Simulation summary

Q: What does DD-RSH-CAM give for Ru_Ga in AlGa3P4 (space group P-43m) (an ordered alloy)?
A: The nearest-neighbour distance d_NN of Ru (neighbour: P), charge -2 is 2.33 Å and the Ru off-site displacement, q = -2 is 0.01 Å.